crystal, space group, method, result
SrCaCu(PO4)2, P-1, r2SCAN+U, mean Bader charge (Sr) 1.71 e; mean Bader charge (Ca) 1.63 e; mean Bader charge (Cu) 1.28 e; mean Bader charge (P) 3.86 e; mean Bader charge (O) -1.54 e
CaCoC, P-1, r2SCAN, mean Bader charge (Ca) 1.38 e; mean Bader charge (Co) -0.02 e; mean Bader charge (C) -1.35 e
ScMn₁₂, "I4̄m2, no. 119", r2SCAN, mean Bader charge (Sc) 1.57 e; mean Bader charge (Mn) -0.13 e
C28H26FeN4O18, P-1, r2SCAN+rVV10, mean Bader charge (N) -1.38 e; mean Bader charge (H) 0.33 e; mean Bader charge (Fe) 1.80 e; mean Bader charge (C) 0.64 e; mean Bader charge (O) -1.26 e